Computed values

Task: estimate the TASK result for N_O defect near the interface between amorphous HfO2 and the amorphous SiO2 beneath it (distance to interface 1 = 0.7 Å, in a-HfO2, nearest neighbors 1 × Hf, 1 × Si) (remark: one site in one model; one charge is only metastable; the glass itself may hold the carrier; not converged with the cell's size; the same calculation in HSE06 missed its lab check).
Answer: thermodynamic transition level ε(+3/+2) relative to the valence band maximum of amorphous HfO2 -0.95 eV

Q: What does r²SCAN give for V_O with 2 added F near the a-HfO2/a-Al2O3 interface (in the amorphous Al2O3, 0.1 Å away from interface 1) (remark: one site in one model; a metastable level in HSE06; includes a wider rearrangement of the stack; its depth differs with its charge; the same calculation in HSE06 missed its lab check)?
A: The thermodynamic transition level ε(+1/0) relative to the valence band maximum of amorphous HfO2 is 0.39 eV.